Compound	Space group	Functional	σ_abs/V for a small spherical nanoparticle in water at λ = 400–700 nm [μm²/μm³]	σ_abs/V for a small spherical nanoparticle in water at λ = 700–1350 nm [μm²/μm³]
Al3PtSc3Ge2	P-62m, No. 189	DFT (r2SCAN)	12	4.2
brownmillerite Co2Sr2O5	Ima2, No. 46	r2SCAN+U	9.8	4.4
CuPd4Sb	C2/m, No. 12	DFT (r2SCAN)	21	4.6
Au2Sc3Y	Pmc21, No. 26	DFT (r2SCAN)	19	5.5